Task: estimate the r2SCAN+SOC result for Ag2Sn (space group P-62m).
Answer: near-Fermi-level density of states (DOS, window half-width ≈ 0.4 eV) 0.297 states/eV per atom

Q: What does r2SCAN+SOC give for Li incorporated on the Ta sublattice (6-fold site) in epsilon-TaN (space group No. 189) (1 in 18)?
A: The near-Fermi-level density of states (DOS, window half-width ≈ 0.4 eV) is 0.164 states/eV per atom.

Q: What does MS0 give for S substituting for Se (site 2 of 2) in NbSe2 (space group P63/mmc) (1 in 32) (remark: doubtful: the cells may differ in a second way, such as a distortion that only some of them made, so their differences needn't come from the stated change)?
A: The near-Fermi-level density of states (DOS, window half-width ≈ 0.4 eV) is 0.565 states/eV per atom.

Q: What does r2SCAN meta-GGA give for Lu incorporated on the Sc sublattice in trigonal Ba<sub>3</sub>Sc<sub>2</sub>ZrO<sub>9</sub> (space group No. 164) (1 in 4)?
A: The near-Fermi-level density of states (DOS, window half-width ≈ 0.4 eV) is 0.839 states/eV per atom.

Task: estimate the SCAN result for tetragonal BaPdSnSi<sub>2</sub> (space group No. 107).
Answer: near-Fermi-level density of states (DOS, window half-width ≈ 0.4 eV) 0.329 states/eV per atom

Q: What does GGA-PBEsol give for Y incorporated on the Sc sublattice (next to 12 Ga) in orthorhombic Sc<sub>3</sub>Cu<sub>2</sub>Ga<sub>9</sub> (space group No. 71) (11.1% Y)?
A: The near-Fermi-level density of states (DOS, window half-width ≈ 0.4 eV) is 0.338 states/eV per atom.

Q: What does DFT-LDA give for Ca incorporated on the Mg sublattice (next to 4 Pt and 4 Rh) in trigonal Mg<sub>3</sub>RhPt<sub>2</sub> (space group No. 164) (1 in 24)?
A: The near-Fermi-level density of states (DOS, window half-width ≈ 0.4 eV) is 0.254 states/eV per atom.

Q: What does mTASK give for a neutral Tl vacancy (site 1 of 3) in Sr5Tl3 (space group Fmmm) (32-atom cell)?
A: The near-Fermi-level density of states (DOS, window half-width ≈ 0.4 eV) is 0.863 states/eV per atom.

Q: What does HSE06 hybrid DFT give for B incorporated on the Te sublattice in tetragonal Hf<sub>3</sub>Te<sub>2</sub> (space group No. 139) (25% B)?
A: The near-Fermi-level density of states (DOS, window half-width ≈ 0.4 eV) is 0.298 states/eV per atom.

Q: What does r2SCAN meta-GGA give for a neutral vacancy on the Ni sublattice (next to 10 Ni and 2 Ru) in tetragonal RuNi<sub>8</sub> (space group No. 139) (27-atom cell)?
A: The near-Fermi-level density of states (DOS, window half-width ≈ 0.4 eV) is 0.966 states/eV per atom, the electron spin polarization in an energy window around E<sub>F</sub> is -55.94 %, the total spin magnetic moment of the cell is 22.03 Bohr magnetons and the largest atomic spin magnetic moment is 1.693 Bohr magnetons.

Q: What does r2SCAN+SOC give for Al incorporated on the Si sublattice in B20 TcSi (1 in 16)?
A: The near-Fermi-level density of states (DOS, window half-width ≈ 0.4 eV) is 0.665 states/eV per atom.

Q: What does r2SCAN meta-GGA give for cubic MnNi<sub>2</sub>Zn (space group No. 225)?
A: The near-Fermi-level density of states (DOS, window half-width ≈ 0.4 eV) is 0.347 states/eV per atom, the electron spin polarization in an energy window around E<sub>F</sub> is -9.92 % and the largest atomic spin magnetic moment is 3.734 Bohr magnetons.